Computed values

| Formula | Space group | System | Theory | Remark | Result |
|---|---|---|---|---|---|
| tungsten silicide (WSi2) | I4/mmm | Ni substitutional on Si | optB86b-vdW on r2SCAN geometries | not checked against measurements; may not be converged with the cell's size | solution energy (against bulk Ni and bulk Si) 1.01 eV |
| initially bare amorphous InGaZnO4, after replacing 6.0 O per nm² by 2 F each | - | removal of one surface atom as GaF3(g), 1.16 nm² cell | rev-vdW-DF2//r2SCAN+rVV10 | not checked against measurements; an upper bound; one patch of a glass that a learned potential made | removal energy (at the easiest site found, with any ligands taken from the surface) 3.67 eV |
| amorphous Si3N4, surface groups: 4.3 NH2/nm² + 4.3 NH/nm² | - | reaction N-H* + GeCl4 → N-GeCl3* + HCl, supercell area 1.16 nm², p_gas = 10 Pa | transition-state theory on r2SCAN+rVV10 | this method missed its lab check on sticking probabilities; its edge-sharing tetrahedra may be unusually reactive; one patch of a glass that a learned potential made; the adsorbed by-product has given its proton to another atom; the slab has a lower form | log10 of the reverse rate constant in s⁻¹ (250 °C) 11.1 |
| interstitial O in a stack with an a-Al2O3 dielectric and W(110) top and bottom electrodes | - | distance to the outermost electrode plane 1.5 Å, interface 2, sheet density 8.8×10¹³ cm⁻² | r2SCAN | one site in one model; only its sign was checked against measurements | shift of the electron barrier (positive if the effective work function rises) 0.18 eV |